Computed values

When Ga3B2P3Sb2 (R3m) (+1% biaxial strain in the (0001) plane) is calculated with r2SCAN meta-GGA, the out-of-plane strain ε_⊥ for the (0001) orientation is -0.361 %.
When Ca₄H₆BrCl (C2/m) (biaxial ε_∥ = -0.75%, (010) plane) is calculated with SevenNet-0 (machine-learned potential), the average volume per atom is 14.6 Å³/atom.
We ran HSE06 hybrid DFT on RbRhTe2 (R-3m) and found that its wavenumber of the lowest-lying optical phonon at the Brillouin zone centre (negative if imaginary) is 60.62 cm⁻¹.
When the rubidium silver indium chloride Rb₂AgInCl₆ (Fm3̄m) (lattice parameters set to Rb₂AgGaCl₆ values) is calculated with HSE06 hybrid DFT, the computed minimum vertical band gap is 2.283 eV.
We ran DD-r²SCANH on HgSiF6 (R-3) and found that its computed bandgap energy is 8.39 eV.
When copper trifluoride (CuF₃) (P6₃22) (biaxial ε_∥ = -3%, (101̄0) plane) is calculated with BLYP+D3(BJ), the average volume per atom is 10.8 Å³/atom.
We ran DFT (PBEsol) on InAl₂PBi₂ (P3m1) and found that its wavenumber of the lowest-lying optical phonon at the Brillouin zone centre (negative if imaginary) is 22.45 cm⁻¹.
We ran DFT (PBEsol) on ZnAl₂SeTe₃ (P1) (-2.25% [001] uniaxial strain) and found that its E_strained − E_unstrained is 2.503 meV per atom and its uniaxial tensile stress (negative in compression) is -1.259 GPa.